Simulation summary

With r2SCAN+rVV10, we obtain for orthorhombic GeSSe in #24 a net magnetic moment of 0.0 μB per atom.